First-principles data

Al2SbAs (space group P-4m2), interstitial Cu, an ordered alloy by r²SCAN+rVV10 -> Bader charge on Cu for defect charge state q = +1 -0.09 e